Computed values

formula; space group; functional; remark; average volume per atom [Å³/atom]
Cs2InCrBr6; #225; HSE06; not the ground state; 36.1